According to HSE06 hybrid DFT, CeCuSe$_2$ (space group P2$_1$/c) has a theoretical min. direct gap of 1.66 eV. According to r2SCAN meta-GGA, CrRhGa2 (space group Fm-3m) has a per-atom electron population of the occupied Cr(3d) states of 5.1, a Cr 3d-band center vs. E$_F$ (occupied states) of -2.60 eV, a per-atom electron population of the occupied Rh(4d) states of 8.4, a Rh 4d-band center vs. E$_F$ (occupied states) of -3.29 eV, a per-atom electron population of the occupied Ga(4s) states of 1.0 and a Ga 4s-band center vs. E$_F$ (occupied states) of -7.96 eV. According to GW (G₀W₀@r2SCAN), Ca4LaO(BO3)3 (space group Cm) has a theoretical E$_{gap}$ of 7.2 eV. According to r2SCAN meta-GGA, FePd$_6$Te (space group P4/mmm) has a minimum iron–palladium bond distance d$_{min}$ of 2.71 Å, a nearest-neighbour spacing d(Pd–Pd) of 2.71 Å and a minimum palladium–tellurium bond distance d$_{min}$ of 2.80 Å. At the HSE06 hybrid DFT level, CoRhPd (space group P3m1) shows a theoretical E$_{gap}$ of 0.0 eV. According to r2SCAN meta-GGA, spinel Al$_2$HgS$_4$ has a m*$_{DOS}$ (electrons) of 0.16 m₀, a conduction-band effective DOS at room temperature of 1.6e+18 cm⁻³, a gap to the next-higher conduction band of 0.37 eV, a hole effective mass m$_h$* of 0.70 m₀, a hole density-of-states effective mass of 4.7 m₀ and a N$_V$ (300 K) of 2.5e+20 cm⁻³. At the r2SCAN+U level, CuLi$_2$O$_{12}$P$_4$ (space group P$\bar{1}$) shows an average volume per atom of 12 Å3/atom. At the r2SCAN+rVV10 level, C14H11KO4 (space group C2/c) shows an effective mass of electrons of 5.00 m₀.